First-principles data

crystal	space group	theory	energy of formation [eV per atom]
ordered In<sub>0.875</sub>Al<sub>0.125</sub>As	P-42m	PBE+D3(BJ)	-0.2
ordered Ga<sub>0.5</sub>Al<sub>0.5</sub>N	P3m1	r²SCAN	-1.1